Simulation summary

[r²SCAN] antiferroelectric orthorhombic PbHfO₃: crystal density = 10.24 g/cc, atomisation energy per atom = 6.31 eV atom⁻¹
[r2SCAN+rVV10] CdSc₇In₈Te₁₆ (space group C2/m, no. 12): crystal density = 5.87 g/cc, decomposition energy (negative if stable) = 32 meV atom⁻¹, atomisation energy per atom = 3.79 eV atom⁻¹, total DOS at the Fermi energy = 0.07 per eV per atom
[r2SCANh] CuGa₁₅As₁₅At (space group Cm, no. 8): crystal density = 5.49 g/cc, decomposition energy (negative if stable) = 47 meV atom⁻¹
[r²SCAN] CaMg₄ZnN₄ (space group P6₃/mmc, no. 194): crystal density = 3.21 g/cc, atomisation energy per atom = 3.77 eV atom⁻¹
[r²SCAN] CaPt12Zn3 (space group Im-3m): crystal density = 17.51 g/cc, decomposition energy (negative if stable) = 54 meV atom⁻¹, atomisation energy per atom = 5.09 eV atom⁻¹, total DOS at the Fermi energy = 0.72 per eV per atom
[r²SCAN] Y₂VO₄(PO₄) (space group I-4m2, no. 119): crystal density = 4.23 g/cc, decomposition energy (negative if stable) = 6 meV atom⁻¹, atomisation energy per atom = 6.54 eV atom⁻¹
[r²SCAN] NiGe (space group P2₁3, no. 198): crystal density = 8.56 g/cc, decomposition energy (negative if stable) = 182 meV atom⁻¹, atomisation energy per atom = 4.35 eV atom⁻¹, total DOS at the Fermi energy = 0.24 per eV per atom
[rev-vdW-DF2] HgC8F15 (space group P-1): crystal density = 2.93 g/cc, decomposition energy (negative if stable) = 411 meV atom⁻¹
[r2SCAN+rVV10] GeS₂ (space group P4₂/nmc, no. 137): crystal density = 3.42 g/cc, decomposition energy (negative if stable) = 26 meV atom⁻¹, atomisation energy per atom = 3.76 eV atom⁻¹ [experiment: GeS2 (phase not stated): density 2.94 g/cm³ (287 K), cohesive energy 3.63 eV per atom (heats of formation)]
[HSE] double perovskite Ba₂HoTaO₆: crystal density = 7.95 g/cc, decomposition energy (negative if stable) = -65 meV atom⁻¹
[r²SCAN] Rb2HfO3 (space group Cmcm): crystal density = 5.69 g/cc, decomposition energy (negative if stable) = -50 meV atom⁻¹, atomisation energy per atom = 5.44 eV atom⁻¹
[r2SCAN+rVV10] Ba₁₂Ga₃AlTe₂O₂₄ (space group Amm2, no. 38): crystal density = 6.45 g/cc, decomposition energy (negative if stable) = 30 meV atom⁻¹, atomisation energy per atom = 5.36 eV atom⁻¹
[r2SCAN+U] BaV(BO₃)₂ (space group R-3, no. 148): crystal density = 4.30 g/cc, decomposition energy (negative if stable) = 41 meV atom⁻¹
[r²SCAN] RbSc2Hf5N8 (space group P63/mmc): crystal density = 9.75 g/cc, decomposition energy (negative if stable) = 15 meV atom⁻¹, atomisation energy per atom = 6.80 eV atom⁻¹, total DOS at the Fermi energy = 0.19 per eV per atom
[r²SCAN] MnRu₃Ga₄ (space group Im-3m, no. 229): crystal density = 9.70 g/cc, decomposition energy (negative if stable) = 51 meV atom⁻¹, total DOS at the Fermi energy = 0.30 per eV per atom
[r2SCAN+U] YPa3V4WSi3O28 (space group P1): crystal density = 3.81 g/cc, decomposition energy (negative if stable) = 68 meV atom⁻¹
[r²SCAN] GaZr4Sn3Te2S2 (space group P-42m): crystal density = 7.01 g/cc, decomposition energy (negative if stable) = 101 meV atom⁻¹, atomisation energy per atom = 4.73 eV atom⁻¹, total DOS at the Fermi energy = 0.22 per eV per atom
[r²SCAN] HfZrIr2 (space group Cmcm): crystal density = 15.05 g/cc, atomisation energy per atom = 7.61 eV atom⁻¹, total DOS at the Fermi energy = 0.322 per eV per atom
[r²SCAN] Mg₂Al₇ (space group P-31m, no. 162): crystal density = 2.54 g/cc, decomposition energy (negative if stable) = 38 meV atom⁻¹, atomisation energy per atom = 3.14 eV atom⁻¹, total DOS at the Fermi energy = 0.38 per eV per atom
[r2SCAN+rVV10] ZnBe₃O₄ (space group I-42m, no. 121): crystal density = 4.10 g/cc, decomposition energy (negative if stable) = 79 meV atom⁻¹, atomisation energy per atom = 5.67 eV atom⁻¹
[HSE] Pd₇Se (space group Fm-3m, no. 225): crystal density = 11.22 g/cc, decomposition energy (negative if stable) = 142 meV atom⁻¹
[GGA-PBEsol] RbIn₃₁ (space group I4/mmm, no. 139): crystal density = 7.21 g/cc, decomposition energy (negative if stable) = 31 meV atom⁻¹, total DOS at the Fermi energy = 0.43 per eV per atom
[r2SCAN+rVV10] Ni22Ge7S4 (space group Amm2): crystal density = 7.57 g/cc, decomposition energy (negative if stable) = 47 meV atom⁻¹, atomisation energy per atom = 4.79 eV atom⁻¹, total DOS at the Fermi energy = 0.41 per eV per atom
[r²SCAN] LaCo₃Ni₂ (space group P6/mmm, no. 191): crystal density = 8.38 g/cc, decomposition energy (negative if stable) = 101 meV atom⁻¹, atomisation energy per atom = 4.61 eV atom⁻¹, total DOS at the Fermi energy = 0.90 per eV per atom